{"formula": "Co(CH2CHCH2)(CO)3 on CoSi2(111) with Si termination and an Co precoverage of 6.1 per nm²", "case": "supercell area of 1.49 nm²", "xc": "rev-vdW-DF2", "remark": "a bond is so stretched that an adsorbate may be little more than its pieces", "shortest bond from adsorbate Co to surface Si [Å]": 2.26, "shortest bond from adsorbate Co to surface Co [Å]": 2.54, "shortest bond from adsorbate C to surface Co [Å]": 1.75, "longest C-C bond length within the adsorbate [Å]": 1.47, "longest Co-C bond length within the adsorbate [Å]": 2.12, "longest C-O bond length within the adsorbate [Å]": 1.17}
{"formula": "transfer of one hydrogen atom from H2O* to the surface, leaving OH*, on Mo(321) initially covered with 2.4 Cp rings/nm²", "case": "supercell area of 1.67 nm²", "xc": "rev-vdW-DF2", "remark": "not checked against measurements; the layer rearranges into a lower form than its reference; the layer has a lower arrangement that the search missed", "reaction energy (each species adsorbed separately) [eV]": -1.70}
{"formula": "HfZrO4", "sg": "Pc", "case": "Si on Hf's site next to Si on Hf's site, polar orthorhombic phase, Hf and Zr in alternate (001) planes, charge +1, spin 1/2, about C1 symmetry, nucleus: Zr with 7 O at 2.04 to 2.33 Å, 2.33 Å from the atom with the most spin", "xc": "HSE06", "remark": "a lower, rearranged state exists; the isotropic part is numerically unsure by about 3 MHz; the isotropic part lacks core polarization", "isotropic ⁹¹Zr hyperfine coupling a [MHz]": 6.98}
{"formula": "a regular Si-Si bond near the interface of SiO2 on Si(001) (model 2)", "case": "1.9 Å into the Si from interface 1, total charge 0, reaction: Si-Si + HCl → Si-Cl + H-Si", "xc": "r2SCAN", "remark": "one path at one site in one model; not checked against measurements", "energy of the initial state relative to the neutral site alone and HCl in the gas [eV]": 0.57, "energy of the transition state relative to the neutral site alone and HCl in the gas [eV]": 1.37, "energy of the final state relative to the neutral site alone and HCl in the gas [eV]": 0.01}
{"formula": "bare cubic TaN(100), distorted", "case": "surface Ta atom (bonded to 5 N, and to F of the adsorbate; 0.7 Å below the adsorbate-free surface's top heavy atom; one of 3 alike) beside intact adsorbed SiF4, coverage 0.65 per nm²", "xc": "r2SCAN ΔSCF on r2SCAN+rVV10 geometries", "remark": "its lab check passed, but had no case like this; the thin slab distorts; the surface is metastable, as it has a lower form; partly dissociated, with a bond stretched by over 18%; the slab is probably too thin, so it may be 0.4 eV off; its calibration, in a metal, may not carry over", "core-level Ta 4f7/2 binding energy (from the Fermi level, calibrated to one measured line) [eV]": 24.06}
{"formula": "atomic I adsorbed on Si-terminated MnP-type RhSi(011) (axes b < a < c) precovered with 4.4 PF3 per nm²", "case": "supercell area of 1.58 nm²", "xc": "rev-vdW-DF2", "net Bader charge on the adsorbate [e]": -0.26, "work function change on adsorption [eV]": -0.01, "highest harmonic wavenumber of the adsorbate [cm-1]": 121}
{"formula": "trigonal tellurium", "case": "substitutional Br dopant", "xc": "HSE06", "remark": "an unsure finite-size correction; spin-orbit coupling matters here, and is left out; a charge may not be stable; this method missed its lab check", "transition level below conduction band (+1/0) [eV]": 0.12, "transition level below conduction band (0/-1) [eV]": 0.03}
{"formula": "heavily Tl-doped 4H-SiC (P6_3mc) with 2.78% substitution on the C sublattice (1.3×10²¹ cm⁻³)", "case": "dopants: neutral and periodic, site: hexagonal, neighbors: 4 Si, lattice: undoped r2SCAN, site symmetry: 3m, SOC: off", "xc": "LAK on r2SCAN geometries", "remark": "not checked against measurements; another form is close in energy, and other methods may prefer it", "calculated mean energy of the minority-spin Tl p level in the gap (above the valence band edge) [eV]": 1.89, "calculated bottom of the minority-spin Tl p level in the gap (above the valence band edge) [eV]": 1.33, "calculated top of the minority-spin Tl p level in the gap (above the valence band edge) [eV]": 2.64, "filling of the minority-spin Tl p level in the gap [%]": 69, "share on Tl of the minority-spin Tl p level in the gap [%]": 31}